Computed values

crystal & system & method & remark & result \\
\hline
wurtzite Ga0.75Sc0.25N containing 50 at.% aluminum relative to total cations & fully relaxed, one Al24Sc12Ga12N48 SQS, uniform switching through the layered hexagonal (P6_3/mmc) structure & GGA-PBEsol & - & switched charge density along c divided by two (Ps) 118.3 μC cm⁻² \\
wurtzite AlN containing 16.7 at.% scandium relative to total cations & (0001) film with εxx = εyy = +3% in the film plane, one Al40Sc8N48 SQS supercell, all dipoles reversed together via the layered hexagonal structure & r²SCAN+rVV10 & - & switched charge density along c divided by two (Ps) 105.7 μC cm⁻²; mean anion displacement between the two polarization states, relative to the cations 0.964 Å; anion effective charge Z_eff averaged over its displacement -3.09 e \\
wurtzite Al0.75Sc0.25N containing 16.7 at.% gallium relative to total cations & (0001) film with εxx = εyy = 0% in the film plane, one Al28Sc12Ga8N48 SQS supercell, all dipoles reversed together via the layered hexagonal structure & DFT-LDA & - & switched charge density along c divided by two (Ps) 119.8 μC cm⁻² \\
wurtzite AlN containing 8.33 at.% boron relative to total cations & (0001) film with εxx = εyy = +1% in the film plane, one Al44B4N48 SQS supercell, all dipoles reversed together via the layered hexagonal structure & DFT-LDA & - & switched charge density along c divided by two (Ps) 134.9 μC cm⁻² \\
polar orthorhombic (Pca21) Hf0.5Zr0.5O2 & (111) film at +3% biaxial strain, one quasi-random Hf16Zr16O64 cell, uniform polarization reversal with the polar and spacer layers swapping roles & r²SCAN+rVV10 & not checked against measurements & switched charge density along c divided by two (Ps) 44.0 μC cm⁻²; out-of-plane spontaneous polarization 24.8 μC cm⁻² \\
wurtzite Al0.75Sc0.25N with Y on 8.33% of the cation sites & (0001) film at +2% biaxial strain, one quasi-random Al32Sc12Y4N48 cell, uniform polarization reversal through the layered hexagonal structure & r²SCAN+rVV10 & - & switched charge density along c divided by two (Ps) 95.4 μC cm⁻²; mean anion displacement between the two polarization states, relative to the cations 0.922 Å; anion effective charge Z_eff averaged over its displacement -3.08 e \\
wurtzite Al0.67Sc0.33N containing 16.7 at.% boron relative to total cations & (0001) film with εxx = εyy = -1% in the film plane, one Al24Sc16B8N48 SQS supercell, all dipoles reversed together via the layered hexagonal structure & GGA-PBEsol & - & switched charge density along c divided by two (Ps) 105.7 μC cm⁻² \\
hexagonal wurtzite Al0.67Sc0.33N having Zn on 18.8% of its cation sites and compensating vacancies on 6.25% of its N sites & fully relaxed, one Al23Sc16Zn9N45 SQS, uniform switching through the layered hexagonal (P6_3/mmc) structure & GGA-PBEsol & - & switched charge density along c divided by two (Ps) 78.6 μC cm⁻² \\
wurtzite Al0.67Sc0.33N containing 8.33 at.% yttrium relative to total cations & (0001) film with εxx = εyy = +3% in the film plane, one Al28Sc16Y4N48 SQS supercell, all dipoles reversed together via the layered hexagonal structure & GGA-PBEsol & - & switched charge density along c divided by two (Ps) 70.1 μC cm⁻² \\
wurtzite GaN doped with Sc (25% of all cation sites), with the dopants restricted to alternating c-planes & zero stress, Ga36Sc12N48 supercell, homogeneous polarization switching via the layered hexagonal phase & GGA-PBEsol & - & switched charge density along c divided by two (Ps) 122.0 μC cm⁻² \\
w-GaN & biaxially strained (+2%) (0001) film, coherent polarization reversal through the layered hexagonal phase & DFT-LDA & - & switched charge density along c divided by two (Ps) 128.9 μC cm⁻² \\
wurtzite AlN containing 8.33 at.% scandium relative to total cations & (0001) film with εxx = εyy = +3% in the film plane, one Al44Sc4N48 SQS supercell, all dipoles reversed together via the layered hexagonal structure & DFT-LDA & - & switched charge density along c divided by two (Ps) 112.9 μC cm⁻² \\